Calculations on monoclinic Ti3W9Al4 (#5) with DFT (PBEsol) (remark: doubtful: it includes the strain energy of another functional's geometry) yield a formation energy per atom of -0.12 eV atom⁻¹.
With PBE+D3(BJ), we obtain for BeZnSeTe (Pmm2) (+3.6% biaxial strain in the (100) plane, other dimensions held) a mean nearest-neighbor separation of 2.472 angstrom, a min. Se–1NN distance of 2.420 angstrom and a longest Se bond length in the first coordination shell of 2.461 angstrom.
With DFT (PBEsol), we obtain for orthorhombic RuCuAl4 (#65) (-1% biaxial strain in the (100) plane) a V/N of 13.7 Å^3/atom.
With TPSS, we obtain for hexagonal Ti3Pd3GeSi2 (#189) (at 12 GPa) a density of states N(E) averaged over approximately EF ± 0.2 eV of 0.493 states/eV per atom.
Calculations on cubic TiO2 (#227) (-1.5% biaxial strain in the (110) plane) with GFN1-xTB (tight binding) yield an elastic strain energy of 2.689 meV/atom and an average in-plane stress (tensile positive) of -1.348 GPa.
Calculations on rhombohedral Mn2NiAuSb2 (#160) (-1% biaxial strain in the (0001) plane) with PET-OMat-S (machine-learned potential) yield an elastic strain energy of 1.648 meV/atom and an average in-plane stress (tensile positive) of -1.287 GPa.
Calculations on SrAl2ZrO6 (R32) with SCAN yield a formation energy per atom of -3.39 eV atom⁻¹.
Calculations on orthorhombic Na4Cr3Fe3O12 (#22) with PBE+U yield a largest local magnetic moment (spin contribution) of 4.190 μB.
With DFT (PBE), we obtain for an isolated sheet of Ga2SeS (+1.5% biaxial strain in its plane) (remark: doubtful) an EA of 4.11 eV.
Calculations on rhombohedral In3GaO6 (#146) (+1.5% biaxial strain in the (0001) plane, other dimensions held) with RPBE yield a calculated band gap of 1.29 eV.
With GFN1-xTB (tight binding), we obtain for tetragonal InGa2N3 (#119) (+2% biaxial strain in the (001) plane, other dimensions held) (remark: without LO-TO splitting) a top zone-centre optical mode of 448 cm-1.
With DFT (PBE), we obtain for Co3Ir (Pmm2) (+1% biaxial strain in the (001) plane) a cell length a of 2.636 angstrom, a b of 4.165 angstrom, a unit cell dimension c of 4.398 angstrom, a ρ_calc of 12.69 g/cm³, a mean nearest-neighbor separation of 2.533 angstrom and a min. Co–1NN distance of 2.510 angstrom.